First-principles data

rhombohedral BaPdNiAl [R3m] / LDA / DOS within ~0.2 eV of EF: 0.509 states/eV per atom / mean magnitude of the group velocity on the Fermi surface: 4.411 10⁵ m/s
trigonal Sc₃N₂ [P3̄m1], +1% biaxial strain in the (0001) plane / rSCAN / DOS within ~0.2 eV of EF: 0.323 states/eV per atom
Rh3PtGa2 [P2/m] / TM / DOS within ~0.2 eV of EF: 0.692 states/eV per atom
HfTi2 [P-6m2] / AM05 / DOS within ~0.2 eV of EF: 1.105 states/eV per atom / mean magnitude of the group velocity on the Fermi surface: 2.450 10⁵ m/s / unscreened plasma energy averaged over polarisation directions: 3.659 eV / ab-plane unscreened plasma frequency: 3.663 eV / ωp ∥ c: 3.650 eV / product of resistivity and electron mean free path, averaged over directions: 11.52 10⁻¹⁶ Ω m²